First-principles data

| crystal | space group | method | net magnetization [μB/atom] |
|---|---|---|---|
| Zn<sub>3</sub>MnS<sub>4</sub> | I-42m, no. 121 | r2SCAN meta-GGA | 0.0 |
| TaNi<sub>6</sub>In | P6<sub>3</sub>/mmc, no. 194 | r2SCAN meta-GGA | 0.0 |
| Pd2Al13 | P-1 | r2SCAN meta-GGA | 0.0 |
| Tl<sub>2</sub>Cu<sub>2</sub>ZrTe<sub>4</sub> | C2/m, no. 12 | r2SCAN+rVV10 | 0.0 |